We ran r²SCAN on an O atom (bonded to 2 In and 2 Zn at 2.05 to 2.24 Å) in amorphous In-Ga-Zn oxide (In:Ga:Zn = 5:1:6) (defect-free, quenched sample 7) (remark: such values missed their lab check; a learned potential made the glass) and found that its quadrupole coupling C_Q of ¹⁷O is 4.82 MHz and its field-gradient asymmetry η is 0.68.
When an O atom (bonded to 2 In and 2 Zn; 2.43 Å from the defect) at an O vacancy (charge +2; the missing O was bonded to 3 In and 1 Zn; nearest metals In at 2.2 Å, Zn at 2.2 Å, In at 2.5 Å, In at 2.5 Å and Zn at 3.2 Å) in amorphous indium zinc oxide with an atomic In:Zn ratio of 1:2 is calculated with LAK on r2SCAN geometries (remark: such values missed their lab check; a learned potential made the glass; includes a lasting rearrangement of the glass; the sign means little, as η is near 1), the quadrupole coupling C_Q of ¹⁷O is 2.41 MHz.
We ran LAK on r2SCAN geometries on an O atom (bonded to 3 In and 1 Ga; 3.73 Å from the defect) at interstitial H (charge -1; as a hydroxyl; nearest metals Ga at 2.4 Å, Zn at 2.4 Å, In at 2.5 Å, In at 2.8 Å and Ga at 3.3 Å) in amorphous InGaZnO4 (cooled at 3 K/ps) (remark: such values missed their lab check; a learned potential made the glass; it may ionize in a larger cell; metals trap two of the electrons, and in HSE06 such forms are almost never as stable as charge +1; includes a lasting rearrangement of the glass) and found that its quadrupole coupling C_Q of ¹⁷O is -1.86 MHz.
When an O atom (bonded to 2 In and 2 Ga; to 3 In and 1 Ga without the defect; 2.17 Å from the defect) at an O vacancy (charge +2; the missing O was bonded to 2 In and 2 Ga; nearest metals Ga at 2.3 Å, In at 2.3 Å, Ga at 2.4 Å, In at 2.6 Å and Ga at 3.4 Å) in amorphous indium gallium oxide with an atomic In:Ga ratio of 3:1 is calculated with HSE06 on r2SCAN geometries (remark: such values missed their lab check; a learned potential made the glass; includes a lasting rearrangement of the glass), the quadrupole coupling C_Q of ¹⁷O is -2.61 MHz.
When an O atom (bonded to 1 Ga and 2 Zn; 2.98 Å from the defect) at an O vacancy (charge 0; the missing O was bonded to 1 Ga and 2 Zn; nearest metals Zn at 1.6 Å, Zn at 1.6 Å, Ga at 1.6 Å, Zn at 3.2 Å and Zn at 3.4 Å) in amorphous Ga-Zn oxide (Ga:Zn = 1:5) is calculated with HSE06 on r2SCAN geometries (remark: such values missed their lab check; a learned potential made the glass), the quadrupole coupling C_Q of ¹⁷O is 5.07 MHz.
We ran HSE06 on r2SCAN geometries on an O atom (bonded to 2 In and 2 Ga; to 1 In and 2 Ga without the defect; 3.05 Å from the defect) at an O vacancy with one H 3.0 Å away (charge -1; as H on metal; the missing O was bonded to 2 Ga and 1 Zn; the metals nearest to the vacant site are Zn at 1.8 Å, In at 2.0 Å, In at 2.5 Å, Ga at 3.3 Å and Ga at 3.5 Å) in amorphous phase of In-Ga-Zn-O with 2:3:1 cation stoichiometry (remark: such values missed their lab check; a learned potential made the glass; metals trap two of the electrons, and in HSE06 such forms are almost never as stable as charge +1; includes a lasting rearrangement of the glass) and found that its quadrupole coupling C_Q of ¹⁷O is -2.58 MHz.
When an O atom (bonded to 2 In and 1 Ga; 2.08 Å from the defect) at interstitial H (charge -1; as a hydroxyl; nearest metals In at 2.8 Å, In at 2.8 Å, In at 3.0 Å, In at 3.0 Å and In at 3.2 Å) in amorphous indium gallium oxide with an atomic In:Ga ratio of 2:1 is calculated with HSE06 on r2SCAN geometries (remark: such values missed their lab check; a learned potential made the glass; metals trap two of the electrons, and in HSE06 such forms are almost never as stable as charge +1; includes a lasting rearrangement of the glass), the quadrupole coupling C_Q of ¹⁷O is 3.16 MHz.
We ran HSE06 on r2SCAN geometries on an O atom (bonded to 4 In; 3.47 Å from the defect) at interstitial H (charge +1; as a hydroxyl; nearest metals In at 2.4 Å, In at 2.6 Å, In at 2.7 Å, In at 2.8 Å and In at 3.1 Å) in amorphous phase of In-Ga-Zn-O with 10:1:1 cation stoichiometry (remark: such values missed their lab check; a learned potential made the glass; the sign means little, as η is near 1) and found that its quadrupole coupling C_Q of ¹⁷O is 1.45 MHz.